Calculated properties

Crystal	Symmetry	Case	Method	Result
As1 Ba1 O6 Ta1	P312, no. 149	-	r2SCAN meta-GGA	static k value 13.7
Cu1 O4 Y2	Cmce, no. 64	-	r2SCAN and HSE06	static k value 14.3
half-Heusler TaCoSn	F-43m, no. 216	-	r2SCAN meta-GGA	√⟨u²⟩ per Cartesian component for Ta at 0 K 0.028 Å; √⟨u²⟩ per Cartesian component for Co at 0 K 0.036 Å; √⟨u²⟩ per Cartesian component for Sn at 0 K 0.031 Å
Fe1 Ga1 La2 O6	P2_1/c, no. 14	T = 300 K	r2SCAN+U	median mean free path (MFP) of heat-conducting phonons 60 nm; median heat-carrier speed 3.1 km s⁻¹; median heat-carrier lifetime 13 ps